Calculated properties

ScHfNi (P4/nmm); r2SCAN+rVV10; formation energy -0.27 eV/atom
InGa2P3 (P3m1), +1.6% biaxial strain in the (0001) plane; r²SCAN; lattice constant a 4.021 Å; lattice constant c 9.667 Å; density 4.258 g/cm³; mean distance to the nearest neighbour 2.395 Å; shortest distance from Ga to its first shell of neighbours 2.353 Å; longest distance from Ga to its first shell of neighbours 2.434 Å